* GdCuW<sub>2</sub>O<sub>8</sub> (P-1): r2SCAN elastic constant C<sub>24</sub> 7.0 GPa, elastic constant C<sub>25</sub> 10.0 GPa, elastic constant C<sub>26</sub> -4.0 GPa, elastic constant C<sub>34</sub> -6.2 GPa, elastic constant C<sub>35</sub> 5.0 GPa, elastic constant C<sub>36</sub> 7.2 GPa